DFT results

Calculations on ScTaRuIr (space group F-43m) with OFR2 yield a density of electronic states g(E) within roughly 0.4 eV on either side of the Fermi level of 0.844 states/eV per atom.